DFT results

formula	system	theory	remark	result
AlH(N(CH3)3)* → Al(N(CH3)3)* + H* on Ir(111)	-	optB88-vdW//rev-vdW-DF2	this method puts whole depositions too far uphill; a bond is so stretched that an adsorbate may be little more than its pieces	ΔEr (each adsorbed species calculated separately) 0.00 eV
Cl atom elimination from AlHFCl upon gas-phase electron capture to leave the AlHF⁻ anion	-	ωB97M-V//ωB97X-D3(BJ)	not checked against measurements	Eth (thermochemical, 0 K) 3.79 eV
AlN(10-10) (clean surface)	C atom (in C2H6N; bonded to 3 H and N; one of 2 alike) of reacted SiH(NMe2)3 (split into C4H13N2Si (on Al and N) and C2H6N (on Al)), coverage 1.08 per nm²	PBEsol ΔSCF on r2SCAN+rVV10 geometries	its lab check passed, but had no case like this; other products may be lower	C 1s BE (vs. E_vac of the adsorbate-free surface, one-point calibration to experiment) 290.09 eV
gas-phase ion-pair formation e⁻ + Ru(chd)(CO) → Ru(chd)⁻ + CO⁺ + e⁻	chd: 1,3-cyclohexadiene	B2GP-PLYP-D3(BJ)//ωB97X-D3(BJ)	not checked against measurements	Eth (thermochemical, 0 K) 16.16 eV